Formula & Space group & Case & Functional & Remark & Result \\
\hline
Ca2Ga2O5 & Ima2 & Hf substituting for Ga (4-fold site), 1 in 8 & HSE06 hybrid DFT & - & substitution energy -1.00 eV \\
Ga2AlP2Sb & Cm & (010) surface, 8.0 Å film & r2SCAN meta-GGA & - & ionisation energy 5.40 eV \\
HfZr2PtAu2Al3 & Amm2, no. 38 & Ag-for-Au substitution (AgAu), with 12.5% silver & vdW-DF-C09 & - & density of states N(E) averaged over approximately E_F ± 0.4 eV 0.453 states/eV per atom \\
CoPt2O6 & - & thin film exposing the (10-10) face, film thickness ~13 Å, plane indexed on the ordered lattice, Se replacing the outermost O atoms & HSE06 hybrid DFT & - & workfunction 5.82 eV \\
Bi3Sb3S4Te5 & P1, no. 1 & free-standing 2D crystal, 1-layer-thick film & rVV10 & - & cleavage energy 0.41 J m⁻² \\
SbVO4 & I41md, no. 109 & neutral Sb vacancy (Vac(Sb)), 24 atoms per supercell & DFT (PBEsol) & doubtful: the moment doesn't fit the electron count, so bands are partly filled on this k-mesh & density of states N(E) averaged over approximately E_F ± 0.4 eV 0.230 states/eV per atom; spin polarization near the Fermi level 68.75 %; total magnetic moment per cell 2.737 μ_B; maximum site-projected spin moment 1.100 μ_B \\
RuZn3 & I4/mmm, no. 139 & (100) surface plane, 3.7 Å thick film & PBEsol+DMFT & - & calculated VBM–CBM gap 0.00 eV \\
La2Pt4AlSi3 & C222, no. 21 & Pb-for-Si substitution (PbSi) (4-fold site), substituted fraction x = 1/9 & r2SCAN meta-GGA & - & density of states N(E) averaged over approximately E_F ± 0.4 eV 0.482 states/eV per atom \\
MgGa5O8 & F-43m, no. 216 & - & OFR2 & - & density of states N(E) averaged over approximately E_F ± 0.4 eV 0.081 states/eV per atom \\
MgCdZnSe3 & P63mc, no. 186 & (10-10) surface plane, 10.8 Å thick film & GAM & - & calculated minimum direct energy gap 1.664 eV \\
Ta4Al2CN & P-3m1, no. 164 & S-for-N substitution (SN), substituted fraction x = 1/4 & DFT (PBEsol) & - & density of states N(E) averaged over approximately E_F ± 0.4 eV 0.365 states/eV per atom \\
Ba2Au2Sn & Immm & (010) surface, 9.6 Å film & PET-OMat-S (machine-learned potential) & - & E_surf 0.39 J m⁻² \\
CaPt6B2 & P-31m & neutral Ca interstitial, 27-atom cell, from the pure elements & DFT (PBEsol) & - & formation enthalpy -2.78 eV \\
Ru3CoAl4 & I4/mmm, no. 139 & (100) surface plane, 10.4 Å thick film & DFT-LDA & doubtful: it includes the strain energy of another functional's geometry & E_surf 2.66 J m⁻² \\
TaNb3Mo4 & Pmmm & neutral Mo-on-Nb antisite (site 1 of 2), 32-atom cell, from the pure elements & r2SCAN+rVV10 & - & formation enthalpy 0.04 eV \\
NiTi2O5 & Cmcm, no. 63 & (001) surface plane, 14.8 Å thick film & r2SCAN+rVV10 & - & ionisation energy 5.04 eV \\
Cd4SSe3 & Pmm2, no. 25 & P-for-S substitution (PS), substituted fraction x = 1/4 & r2SCAN+D3(BJ) & - & calculated largest energy gap near the Fermi level 1.040 eV; calculated energy gap between occupied and unoccupied states 0.000 eV \\
Rb2NaRhBr6 & - & thin film exposing the (10-10) face, film thickness ~13 Å, plane indexed on the ordered lattice, Tl replacing the outermost Rb atoms & DFT-LDA & - & ionisation energy 6.01 eV \\
Sr3Ta4O12 & Im-3, no. 204 & neutral Sr vacancy (VSr), 38 atoms per supercell & HSE06 hybrid DFT & - & density of states N(E) averaged over approximately E_F ± 0.4 eV 0.133 states/eV per atom \\
TaMoS3Se & Cm, no. 8 & - & r2SCAN+D3(BJ) & - & cell volume per atom 19.1 Å³ per atom \\
La6As2S & C2/m, no. 12 & - & AM05 & - & density of states N(E) averaged over approximately E_F ± 0.4 eV 1.079 states/eV per atom \\
Nb4W5Mo & P4/mmm, no. 123 & - & LDA (VWN) & - & density of states N(E) averaged over approximately E_F ± 0.4 eV 0.577 states/eV per atom \\
NbCr7 & C2/m, no. 12 & - & r2SCAN meta-GGA & - & crystal density 7.796 g/cm3; average distance from each atom to its closest neighbor 2.493 Å; average distance between Nb and its 8 nearest neighbours 2.543 Å \\
silver zinc tin sulfide (Ag2ZnSnS4) & I-42m, no. 121 & W-for-Sn substitution (WSn), substituted fraction x = 1/4 & HSE06 hybrid DFT & doubtful: it includes the strain energy of another functional's geometry & substitution energy 1.40 eV \\